r2SCAN + Landauer transport run on asymmetric 52.2° Σ75 (3 4̄ 0)/(2 1̄1 10) grain boundary of CsCl-type NiAl with interstitial carbon, site ranked 35 of 108 from the most stable by a learned potential, 0.81 solute atoms per nm² (remark: this method missed its lab check on pure metals' clean boundaries; may depend on the cell's size; may not be converged) finished: specific resistance added to the clean boundary's = 0.092 fΩ m², specific resistance = 0.815 fΩ m², mean electron reflection probability (incident from the (3 -4 0) grain) = 45.4 %, mean electron reflection probability (incident from the (2 -11 10) grain) = 45.9 %, Landauer conductance per area = 0.5601 ×10¹⁵ S/m²
LAK + Landauer transport run on Ti at the symmetric Σ5 (310)[001] tilt GB in Mo (bcc), substituting for Mo, 3.19 solute atoms per nm² (remark: the same calculation in r2SCAN missed its lab check on pure metals' clean boundaries; the solute hardly binds there; the solute's site lies off the boundary plane; may not be converged) finished: specific resistance added to the clean boundary's = 0.141 fΩ m², specific resistance = 0.845 fΩ m², mean electron reflection probability = 50.0 %, Landauer conductance per area = 0.5919 ×10¹⁵ S/m²
r2SCAN + Landauer transport run on Si on the Ru site at the Σ3 (111)[11̄0] symmetric tilt grain boundary of CsCl-type RuAl, 1.62 solute atoms per nm² (remark: this method missed its lab check on pure metals' clean boundaries; may not be converged) finished: specific resistance added to the clean boundary's = 0.43 fΩ m², specific resistance = 1.93 fΩ m², mean electron reflection probability = 72.8 %, Landauer conductance per area = 0.3774 ×10¹⁵ S/m²
PBEsol + Landauer transport run on S at the Σ3(111)[11̄0] coherent twin boundary in fcc Cu, substituting for Cu, 1.51 solute atoms per nm² (remark: the same calculation in r2SCAN missed its lab check on pure metals' clean boundaries; the solute hardly binds there; the solute's site lies off the boundary plane; may not be converged) finished: specific resistance added to the clean boundary's = 0.215 fΩ m², specific resistance = 0.242 fΩ m², mean electron reflection probability = 21.2 %, Landauer conductance per area = 0.8778 ×10¹⁵ S/m²